an orthorhombic bismuth selenoiodide(010) slab (#62) (t_film = 4.2 Å) was studied in PBE+D3(BJ) (remark: doubtful: it includes the strain energy of another functional's geometry), where its surface energy equals 0.3 J/m².
Within GGA-PBE, an orthorhombic Cd3SSeTe(010) slab (#44) (t_film = 4.4 Å) is found to have a surface energy of 0.2 J/m².